DD-r2SCANH run on rhombohedral aluminum carbide, (101̄0) biaxial strain, ε = -3% finished: computed smallest direct gap = 2.943 eV
DD-RSH-CAM run on HgPb₃Se₃Te [#160] finished: computed smallest direct gap = 1.499 eV
DFT-HSE06 run on ordered Mg₀.₂₅Cd₀.₇₅O [#215] finished: computed smallest direct gap = 1.826 eV
r2SCAN+rVV10 run on Ag2InGaSe2Te2 [C2], +1% biaxial strain in the (001) plane finished: computed smallest direct gap = 0.622 eV
N12 run on CdZn₂In₂O₆ [#160] finished: computed smallest direct gap = 0.851 eV
r2SCAN+D3(BJ) run on AlSiO₃ [#162], cell parameters taken from InSiO₃ finished: computed smallest direct gap = 3.296 eV
HISS run on ordered Ge₀.₅Si₂.₅C [#25], under uniaxial strain of +1.2% in the [100] direction (remark: doubtful) finished: computed smallest direct gap = 0.686 eV
DD-r2SCANH run on ScGaN2 [C2/m] finished: computed smallest direct gap = 2.518 eV
r2SCAN+D4 run on In5P4Sb [I-4] finished: computed smallest direct gap = 0.818 eV
B3PW91 run on SrPdO3 [C2/m], +1% biaxial strain in the (010) plane finished: computed smallest direct gap = 3.598 eV
rev-vdW-DF2 run on Ca2SeTe [P4/mmm] finished: computed smallest direct gap = 1.771 eV
DFT-r2SCAN run on CaCdZn2S4 [Amm2] finished: computed smallest direct gap = 2.183 eV